Computed values

compound & symmetry & system & functional & result \\
\hline
Sr$_{2}$YAgSe$_{4}$ & P2/m, #10 & P = 2 GPa & DD-PBE0 & calculated minimum direct band gap 2.250 eV \\
ordered Hg$_{0.4}$Zn$_{0.6}$S$_{0.4}$Te$_{0.6}$ & R3m, #160 & - & Stillinger-Weber (force field) & volume 27 Å³ per atom \\